rev-vdW-DF2//r²SCAN+rVV10 run on H-covered Si(001)-2×1, strained by +3.0% in its plane, neutral Bi atom on Si's site, 2.51 nm² cell (remark: r2SCAN+rVV10 missed its lab check) finished: layer-9-to-layer-6 segregation energy, negative values favour segregation = -0.02 eV, ΔE_seg (ninth layer to top layer, H of that site removed as ½ H2), negative if favourable = -1.46 eV